First-principles data

## SrSn₂Ge₂, slab model of the (11-20) surface, approximately 10 Å thick, indexed in the ordered unit cell, with Al on the outermost Sn sites
HSE06 results
work function: 3.31 eV

## Rh2Pd7 (space group P-31m), (10-10) surface, 8.2 Å film
r2SCAN results
work function: 4.68 eV

## PtAu8Ag6 (space group R-3), (10-11) surface, 11.7 Å film
HSE06 results
work function: 4.44 eV

## Sc₃RhCu₂, slab model of the (10-10) surface, t_film ≈ 8 Å, surface ∥ parent {211}_cubic, outermost Cu → Ag
r2SCAN results
work function: 3.49 eV

## Np₂Ni₂In (space group P4/mbm, no. 127), (100) slab, 7.0 Å thick
PBEsol results
remark: not the ground state
work function: 3.21 eV

## CaMn₂NP, slab model of the (100) surface, approximately 7 Å thick, indexed in the ordered unit cell, with Zn on the outermost Mn sites
PBEsol results
work function: 4.00 eV

## Ti₄C₂AsP (space group P-6m2, no. 187), (11-20) slab, 7.8 Å thick
LDA results
work function: 4.47 eV

## IrCo₄Al₅ (space group P4/mmm, no. 123), (110) slab, 8.1 Å thick
HSE06 results
work function: 4.77 eV

## Zr4NbN4 (space group I4/m), (100) surface, 3.5 Å film
r2SCAN results
work function: 2.76 eV

## Au3O4 (space group P21/c), (001) surface, 8.1 Å film
PBEsol results
work function: 6.74 eV

## Ti₃Ru₄Al (space group I4/mmm, no. 139), (100) slab, 8.6 Å thick
PBEsol results
work function: 4.66 eV

## Y₂Sb, slab model of the (001) surface, roughly 8 Å in thickness, outermost Y sites occupied by Sc
r2SCAN results
work function: 2.93 eV

## Hf2VS4Te2 (space group C2/m), sheet, 1 layer
BEEF-vdW results
work function: 5.69 eV

## AlB2-type BaGa₂, (11-20) slab, 4.4 Å thick
PBEsol results
work function: 2.79 eV

## PrRuSi₂ (space group P2₁/m, no. 11), (010) slab, 4.1 Å thick
PBEsol results
work function: 3.60 eV

## CaPdAs2 (space group Cmcm), (001) surface, 6.9 Å film
r2SCAN results
work function: 4.19 eV

## LaTiSb2 (space group P4/nmm), (100) surface, 12.7 Å film
r²SCAN+SOC results
work function: 3.71 eV

## TiTaNbRu₃ (space group P4mm, no. 99), (110) slab, 4.3 Å thick
r²SCAN+SOC results
work function: 4.42 eV

## SrAuZnSi₂ (space group I-4m2, no. 119), (100) slab, 6.4 Å thick
r2SCAN results
work function: 3.79 eV

## MgRuIrGe (space group F-43m), (110) surface, 6.4 Å film
MS1 results
work function: 4.40 eV

## ScSbSe (space group P4/nmm), (110) surface, 10.7 Å film
PBEsol results
work function: 3.76 eV

## La₃GeS₂ (space group Immm, no. 71), (001) slab, 6.3 Å thick
r2SCAN results
work function: 2.12 eV

## TaNbMoMn (space group F-43m, no. 216), (110) slab, 11.0 Å thick
HSE06 results
work function: 4.63 eV

## TiNb₂Mo (space group F-43m, no. 216), (110) slab, 9.1 Å thick
PBEsol results
work function: 4.57 eV